Computed values

With r2SCAN, we obtain for the tantalum iron arsenide Ta₆FeAs₂ (space group P6̄2m) a DOS at EF with SOC of 0.60 per eV per atom.
Calculations on the Y-Pt-Ga compound YPtGa₆ (space group P4/mmm) with r2SCAN yield a DOS at EF with SOC of 0.26 per eV per atom.
With r2SCAN, we obtain for the Ag-Au-Zn compound Ag₇Au₃Zn (space group P3m1) a DOS at EF with SOC of 0.21 per eV per atom.
Calculations on the barium palladium gold antimonide BaPdAuSb₂ (space group P2₁/m) with r²SCAN+rVV10 yield a DOS at EF with SOC of 0.34 per eV per atom.
Calculations on the zirconium tantalum aluminum carbide ZrTa₂AlC₂ (space group P6₃/mmc) with r2SCAN yield a DOS at EF with SOC of 0.23 per eV per atom and an E_coh (SOC) of 7.32 eV atom⁻¹.
Calculations on Zr7Co2Pt2 (space group Imm2) with r2SCAN yield a DOS at EF with SOC of 0.97 per eV per atom and an E_coh (SOC) of 5.80 eV atom⁻¹.
Calculations on the Ca-Ir-Cu-Al compound Ca₂IrCuAl₄ (space group Amm2) with r2SCAN yield a DOS at EF with SOC of 0.39 per eV per atom and an E_coh (SOC) of 4.17 eV atom⁻¹.
Calculations on the Ca-In-Sn compound Ca₃In₂Sn₄ (space group C2/m) with r2SCAN yield a DOS at EF with SOC of 0.18 per eV per atom.
Calculations on Hf5PdSn3 (space group P63/mcm) with r2SCAN yield a DOS at EF with SOC of 0.65 per eV per atom.
Calculations on Hf3Rh2Pd2 (space group C2/m) with r2SCAN yield a DOS at EF with SOC of 0.47 per eV per atom.
Calculations on LaAu4Al8Ge (space group I4/mmm) with r2SCAN yield a DOS at EF with SOC of 0.24 per eV per atom.
With r2SCAN, we obtain for Ta6Mo5Zn (space group Immm) a DOS at EF with SOC of 0.63 per eV per atom.
Calculations on Fe5Pt (space group Cmmm) with r2SCAN yield a DOS at EF with SOC of 0.38 per eV per atom and an E_coh (SOC) of 4.85 eV atom⁻¹.
With r2SCAN, we obtain for Ag2Au4Zn (space group Cmmm) a DOS at EF with SOC of 0.27 per eV per atom.
With r2SCAN, we obtain for the Hf-Nb-Ga compound Hf₂NbGa (space group P4/mmm) a DOS at EF with SOC of 0.92 per eV per atom.
With r2SCAN, we obtain for Sr2RuAuN (space group P4/mmm) a DOS at EF with SOC of 0.33 per eV per atom.